First-principles data

Q: What does r2SCAN + SOC give for electrons in ZrAl3-type InPd3 [#139] (remark: The undoped crystal's own electrons and holes change the coefficient by 10 μV/K or more up to 10²¹ per cm³ at 300 K, up to 10²¹ at 600 K and up to 10²¹ at 900 K, and the second set's often at heavier doping and lower temperature too. Those values, of which some even have their sign reversed, hang on the overlap, and on giving electrons and holes the same relaxation time)?
A: The thermopower S with 1e+18 carriers/cm³ at room temperature is 5 μV/K, the thermopower S with 1e+19 carriers/cm³ at room temperature is 5 μV/K, the thermopower S with 1e+20 carriers/cm³ at room temperature is 5 μV/K and the thermopower S with 1e+21 carriers/cm³ at room temperature is -1 μV/K.

Task: estimate the r2SCAN+rVV10 result for AgAs3Sn2 [#9] (for T = 600 K) (remark: metallic, and in good metals electrons carry most of the heat; the lattice part leaves out scattering by electrons, so may be too high).
Answer: phonon thermal conductivity in the a direction inside one 100 nm grain 0.99 W m⁻¹ K⁻¹, b-axis lattice thermal conductivity of a single 100 nm grain 0.93 W m⁻¹ K⁻¹ and intragranular κ_lat along the c axis (grain size 100 nm) 1.1 W m⁻¹ K⁻¹

Q: What does r2SCAN+rVV10 give for BiISe [#62] (for T = 300 K)?
A: The lattice heat conductivity is 1.0 W m⁻¹ K⁻¹, the lattice thermal conductivity without isotope scattering is 1.0 W m⁻¹ K⁻¹, the κ_lat (grain size 100 nm) is 0.82 W m⁻¹ K⁻¹, the lattice heat diffusivity is 0.81 mm²/s, the volumetric specific heat at constant volume is 1.23 MJ/(m³ K) and the heat-capacity-weighted anharmonic phonon linewidth as a percentage of frequency is 2.4.

Q: What does r2SCAN+rVV10 give for CaLa2Se4 [P2/m]?
A: The 1D u_rms(Ca) at 0 K is 0.054 angstrom, the 1D u_rms(La) at 0 K is 0.038 angstrom and the 1D u_rms(Se) at 0 K is 0.045 angstrom.